Calculated properties

A Ga atom (neighbours O at 1.79, 1.83, 1.85 and 1.99 Å; nearest metal Ga at 2.72 Å; 3.15 Å from the defect) at an O vacancy (charge +2; the missing O was bonded to 2 In and 1 Ga; nearest metals In at 2.6 Å, In at 2.6 Å, Zn at 2.8 Å, In at 2.9 Å and Ga at 3.1 Å) in a-InGaZnO$_{4}$ (cooling rate 270 K/ps) was studied in HSE06 ΔSCF on r²SCAN geometries (remark: not checked against measurements; a learned potential made the glass; without the cell's charged background, about 0.2 eV higher per unit of positive charge), where its Ga 2p core-level binding energy shift relative to the Ga average in the defect-free film equals 0.92 eV.